DFT results

crystal & system & method & remark & Arrhenius activation energy E$_{a}$,des for desorption of the intact molecule, T = 250 °C [eV] & log10 of the first-order rate constant for molecular desorption in s⁻¹ at 150 °C & log10 of the first-order rate constant for molecular desorption in s⁻¹ at 250 °C & log10 of the first-order rate constant for molecular desorption in s⁻¹ at 350 °C & log10 of the first-order rate constant for molecular desorption in s⁻¹ at 450 °C \\
\hline
a-HfO$_{2}$ surface covered with fluorine at 6.7 atoms/nm² & tetrakis(ethylmethylamido)hafnium adsorbed, supercell area of 1.19 nm² & transition-state theory on ωB97M-V//r2SCAN+rVV10 & not checked against measurements; crowded by its periodic images; one patch of a glass that a learned potential made; the slab has a lower form & 2.85 & -10.5 & -4.0 & 0.4 & 3.5 \\